At the DFT (r2SCAN) level, the P-doped (11-23)[1-100] symmetric tilt GB in hcp Ru (one solute atom per 0.83 nm²) (remark: not checked against measurements; the host has moments that may be an artifact) shows a free-surface segregation energy from a substitutional site in bulk Ru (negative if bound) (solute at its most stable site on either fracture surface) of -3.33 eV.